Nb2TiVS6O2 [C2/m] was studied in PBEsol, where its volume per atom equals 16.7 Å^3/atom.